DFT results

Q: What does rev-vdW-DF2//r2SCAN+rVV10 give for the removal of one surface atom as GaCl3(g) on InGaZnO4 (amorphous, OH-terminated, rearranged) with Cl substituted for OH at an areal density of 3.4 nm⁻² (surface area of 1.16 nm² per cell) (remark: not checked against measurements; a rebuilt layer, which a real surface needn't reach; an upper bound; one patch of a glass that a learned potential made)?
A: The removal energy (at the easiest site found, with any ligands taken from the surface) is 4.88 eV.